Calculated properties

Ca$_3$BeCo$_{16}$O$_{32}$ (P1, triclinic) / r2SCAN+U / density: 4.56 g/cm³ / energy above competing phases: 94 meV/atom
Be$_2$Si$_2$AsP$_3$ (C2, monoclinic) / hybrid DFT (HSE06) / formation energy: -0.4 eV/atom